compound; space group; case; method; remark; result; expt.
ZrO2; P42/nmc; at 7.5 GPa; PBE+SOC; -; computed smallest direct gap 4.203 eV; ZrO2 (tetragonal, P42/nmc): smallest direct gap 5.87 eV (film, nanostructure, 5 nm layers in Al2O3 nanolaminate, Al2O3 absorption subtracted, optical transmission and reflection)
Pb3Zn2S3Se2; Cm; -; PBE; -; computed band gap 1.18 eV; -
Mo4 V1; Fmmm; -; PET-OMAD-S (machine-learned potential); -; bulk modulus 243 GPa; -
ordered Ga0.5Al0.5P; Cm; under uniaxial strain of +2.4% in the [010] direction, other dimensions fixed; PBEsol+D3; doubtful; electron effective mass 0.33 m_e; -
antifluorite K2O; -; ε_[111] = +1.6%, uniaxial; PET-OMAD-S (machine-learned potential); without LO-TO splitting; highest zone-center phonon 199 cm-1; -
HfZrO4; Pc; at 12 GPa; r²SCAN; -; "lattice constant a 4.975 Å; lattice constant b 5.189 Å; lattice constant c 5.060 Å; density 8.558 g/cm³; mean distance to the nearest neighbour 2.040 Å; shortest distance from O to its first shell of neighbours 2.005 Å"; -
ordered PbTe0.5S0.5; R-3m; (0001) plane strained biaxially by -1.5%; PBE0; -; computed smallest direct gap 1.601 eV; -
S1 Se1 Te1 Zn3; P3m1; -; r²SCAN; -; volume 23.5 Å³/atom; -
O4 Sn1 Te1; Cmmm; at 10 gigapascals; PBE+D3(BJ); -; computed smallest direct gap 1.756 eV; -
Bi7 Br3; C2/m; -; PBE+D3(BJ); -; density of states at the Fermi level 0.506 states/eV per atom; -
K1 O6 Sc1 Ti2; Pmm2; -; r²SCAN; doubtful; hole mass (harmonic mean over directions) 2.232 m_e; -
Ca1 Cd1 O8 S2; Amm2; under uniaxial strain of +2.4% in the [100] direction, other dimensions fixed; LDA; -; electron effective mass 0.53 m_e; -